| Formula | Space group | Method | Result |
|---|---|---|---|
| Li₂IrGe | F4̄3m | DFT-r2SCAN | ω_max(Γ) without LO-TO splitting 447 1/cm; minimum optical vibrational frequency 170 1/cm; RMS phonon frequency 296 1/cm |
| lanarkite (Pb₂O(SO₄)) | - | DFT-r2SCAN | ω_max(Γ) without LO-TO splitting 1091 1/cm; wavenumber of the most intense Raman band in the 120–400 cm⁻¹ region 151 1/cm; Raman efficiency of the most intense line between 120 and 400 cm⁻¹ 203.9 10⁻⁹ per cm and steradian; total Raman efficiency S_tot in the 120–400 cm⁻¹ window without LO lines 279.0 10⁻⁹ per cm and steradian; peak area of the strongest Raman mode in the 120–400 cm⁻¹ region normalized to the area of the entire spectrum 28 % |
| Li₂Nb₃Si₄ | Amm2 | DFT-r2SCAN | ω_max(Γ) without LO-TO splitting 560 1/cm; minimum optical vibrational frequency 154 1/cm; RMS phonon frequency 329 1/cm |
| TlAu₂Te₂ | I4/mmm | DFT-r2SCAN | ω_max(Γ) without LO-TO splitting 124 1/cm; minimum optical vibrational frequency 27 1/cm; vibrational frequency of thallium moving in phase with its own copies 28 1/cm |